DFT results

With PBEsol, we obtain for Al₃CuNi₂ intermetallic (No. 74) a DOS within ~0.4 eV of EF of 0.392 states/eV per atom, a polycrystalline shear modulus in the Voigt-Reuss-Hill approximation of 72.86 GPa, a Hill-averaged Young's modulus of 185.3 GPa, a highest zone-center phonon frequency of the computed cell of 390.1 cm-1, an enthalpy of mixing ΔH_mix from the P6/mmm end members AlCu and AlNi of -10.66 meV atom⁻¹ and a polycrystalline Poisson's ratio ν (Hill average) of 0.272.
Calculations on In₆BiSbTe₄ (No. 12) with HSEsol yield a DOS within ~0.4 eV of EF of 0.274 states/eV per atom.
With PBEsol, we obtain for Cd2TaAlB8 (P6/mmm) a DOS within ~0.4 eV of EF of 0.183 states/eV per atom.
Calculations on Pd2Si (P4/nmm) with r2SCAN yield a DOS within ~0.4 eV of EF of 0.159 states/eV per atom.